| compound | method | remark | result |
|---|---|---|---|
| the reaction Zn(N(CH3)2)(C2H5)* → Zn(C2H5)* + N(CH3)2* on W(110) | r²SCAN+rVV10//rev-vdW-DF2 | the same calculation in rev-vdW-DF2 missed its lab check; no saddle, as the path falls straight to the products; the top lies below the separated reactants or products | maximum energy along the proposed reaction path, relative to the adsorbed reactant -0.01 eV; E_max(proposed path) − E(gas-phase reactant) -3.21 eV |
| *Ti(NH)I2 → *Ti(NH)I + *I on the N/Ti-terminated TiN(100) facet | r²SCAN+rVV10//rev-vdW-DF2 | the same calculation in rev-vdW-DF2 missed its lab check; no saddle was found on the path | maximum energy along the proposed reaction path, relative to the adsorbed reactant 0.73 eV |